Simulation summary

NH₂/H-terminated Si(100)-(2×1) (one of each per dimer, all NH₂ on the same side of the dimer row), surface Si atom (bonded to H and 2 Si, and to C of the adsorbate; 1.6 Å below the adsorbate-free surface's top heavy atom) beside reacted acetylacetone (enol) (inserted into a surface Si-Si bond), surface coverage 0.85 nm⁻² by r²SCAN on r²SCAN+rVV10 geometries (remark: other products may be lower) -> ground-state Bader charge of Si 1.24 e, net Bader charge of the core-ionized silicon atom, core-hole charge included -0.06 e
trimethylsilylated α-cristobalite SiO₂(101) (2.4 OSiMe3/nm², 2.4 OH/nm²), surface Si atom (bonded to O and 2 C, and to N of the adsorbate; 1.2 Å below the adsorbate-free surface's top heavy atom) beside reacted Sn(NMe2)4 (split into C4H12N2Sn (with no bond to the surface), C2H6N (on Si) and C3H9N (with CH3 from the slab, with no bond to the surface)), surface coverage 0.61 nm⁻² by r²SCAN on r²SCAN+rVV10 geometries (remark: one of several forms of this termination; other products may be lower) -> ground-state Bader charge of Si 2.97 e, net Bader charge of the core-ionized silicon atom, core-hole charge included 2.51 e